DFT results

| formula | case | theory | remark | result |
|---|---|---|---|---|
| clean (10-10) surface of GaN following HF adsorption to a coverage of 3.0 molecules/nm² | 0.99 nm^2 surface supercell | r2SCAN+rVV10 | from a provisional projection | mean ICOHP in the starting surface of the nitrogen–gallium back bonds that remain intact, surface N subsequently bonded to 1 added H -7.05 eV; final-state average ICOHP of the unbroken back bonds to Ga of surface N atoms having 1 added H neighbours -5.62 eV |
| reconstructed clean β-Ga<sub>2</sub>O<sub>3</sub>(010) surface after adsorption of 7.3 HBr molecules per nm² | 1.37 nm^2 surface supercell | r2SCAN+rVV10 | a rebuilt layer, which a real surface needn't reach; from a provisional projection | mean ICOHP in the starting surface of the oxygen–gallium back bonds that remain intact, surface O subsequently bonded to 1 added H -5.55 eV; final-state average ICOHP of the unbroken back bonds to Ga of surface O atoms having 1 added H neighbours -5.19 eV |